First-principles data

r²SCAN+D4 predicts that Bi2Ge2Se5 (space group P-3m1) has a ρ_calc of 6.69 g cm⁻³ and a formation energy ΔEcp relative to the most competing phases of 45 meV/atom.

r²SCAN+U predicts that vanadium dioxide (VO2) (space group Pca2_1) has a ρ_calc of 4.69 g cm⁻³ and a formation energy ΔEcp relative to the most competing phases of -24 meV/atom. Experiment gives VO2 (P21/c) a density of 4.68 g/cm³.

r2SCAN gives YGa2 intermetallic (space group Fd-3m) a ρ_calc of 6.53 g cm⁻³, a formation energy ΔEcp relative to the most competing phases of 146 meV/atom, a cohesive energy of 3.89 eV per atom and a density of states at the Fermi energy of 0.35 per eV per atom.

PBE predicts that DyRh2Be2 intermetallic (space group P-3m1) has a ρ_calc of 8.06 g cm⁻³ and a density of states at the Fermi energy of 0.39 per eV per atom.

r2SCAN gives lithium lutetium magnesium arsenide (LiLuMgAs2) (space group P3m1) a ρ_calc of 5.68 g cm⁻³ and a cohesive energy of 3.84 eV per atom.

PBE gives CsI (space group Imma) a ρ_calc of 1.12 g cm⁻³, a formation energy ΔEcp relative to the most competing phases of 117 meV/atom and a cohesive energy of 2.47 eV per atom. In experiments on CsI (Pm-3m), the cohesive energy is 2.68 eV per atom. In experiments on CsI (cubic, Pm-3m), the density is 4.51 g/cm³ (298 K).

r2SCAN gives Li6BN3 (space group Pmmm) a ρ_calc of 1.49 g cm⁻³, a formation energy ΔEcp relative to the most competing phases of 35 meV/atom and a cohesive energy of 3.72 eV per atom.

r2SCAN predicts that strontium zirconium nitride (SrZrN2) (space group R-3m) has a ρ_calc of 5.89 g cm⁻³, a formation energy ΔEcp relative to the most competing phases of -85 meV/atom and a cohesive energy of 5.83 eV per atom.

r2SCAN gives BiF3 (space group Pnma) a ρ_calc of 7.94 g cm⁻³ and a cohesive energy of 3.84 eV per atom. Experimentally, BiF3 (phase not stated) has a density of 8.25 g/cm³ (293 K) and a cohesive energy of 3.47 eV per atom (heats of formation).

r2SCAN predicts that CoNiPt2 intermetallic (space group P4/mmm) has a ρ_calc of 15.84 g cm⁻³, a formation energy ΔEcp relative to the most competing phases of -10 meV/atom, a cohesive energy of 5.33 eV per atom and a density of states at the Fermi energy of 0.72 per eV per atom.

r2SCAN gives VMnFe3Al3 intermetallic (space group P4/nmm) a ρ_calc of 6.21 g cm⁻³, a cohesive energy of 4.32 eV per atom and a density of states at the Fermi energy of 0.252 per eV per atom.

PBE predicts that CoNi intermetallic (space group Pnma) has a ρ_calc of 8.96 g cm⁻³, a formation energy ΔEcp relative to the most competing phases of 7 meV/atom, a cohesive energy of 4.90 eV per atom and a density of states at the Fermi energy of 1.07 per eV per atom.

r²SCAN+rVV10 predicts that hexagonal lanthanum bromide has a ρ_calc of 5.08 g cm⁻³, a formation energy ΔEcp relative to the most competing phases of -267 meV/atom and a cohesive energy of 4.47 eV per atom. Measurements on LaBr3 (P63/m) find a density of 5.1 g/cm³ and a cohesive energy of 4.32 eV per atom (heats of formation).

r2SCAN predicts that sodium indium oxide (Na5InO4) (space group Pmmn) has a ρ_calc of 3.21 g cm⁻³, a formation energy ΔEcp relative to the most competing phases of 6 meV/atom and a cohesive energy of 3.48 eV per atom.

r2SCAN gives Ni2ZrAl (space group Fm-3m) a ρ_calc of 6.95 g cm⁻³, a formation energy ΔEcp relative to the most competing phases of 31 meV/atom, a cohesive energy of 5.25 eV per atom and a density of states at the Fermi energy of 0.78 per eV per atom.

r2SCAN gives Fe6PtAl (space group R-3m) a ρ_calc of 9.17 g cm⁻³, a formation energy ΔEcp relative to the most competing phases of 68 meV/atom, a cohesive energy of 4.87 eV per atom and a density of states at the Fermi energy of 0.55 per eV per atom.